1. Mo(110) with 8.0 F per nm² on its terrace, etch step *MoOF2 + *F → MoOF3(g) (the Mo is an adatom, and takes F from the terrace), 1.12 nm² cell: r²SCAN+rVV10 (remark: a structure isn't fully relaxed) molybdenum-fluorine distance in the transition-state geometry, for the bond that forms 2.43 angstrom, r‡(Mo-F), shorter of two cleaved bonds 2.12 angstrom, Mo-F interatomic distance at the saddle point, longer of two bonds the reaction breaks 2.55 angstrom, lower bound on the imaginary frequency of the first-order saddle point 177 1/cm